Computed values

We ran r²SCAN on a Zn atom (bonded to 5 O; 3.95 Å from the defect) at interstitial H (charge -1; as a hydroxyl; nearest metals Ga at 2.7 Å, In at 2.8 Å, In at 2.8 Å, Zn at 2.9 Å and In at 2.9 Å) in amorphous InGaZnO4 (remark: such values missed their lab check; a learned potential made the glass; it may ionize in a larger cell; metals trap two of the electrons, and in HSE06 such forms are almost never as stable as charge +1) and found that its ⁶⁷Zn NMR quadrupolar coupling parameter C_Q is 20.1 MHz and its electric-field-gradient (EFG) asymmetry η is 0.40.